DFT results

r²SCAN+rVV10 run on CdSnF4 (Aem2) finished: density ρ = 5.79 g cm⁻³, energy above the convex hull of competing phases = 27 meV/atom, cohesive energy = 3.85 eV per atom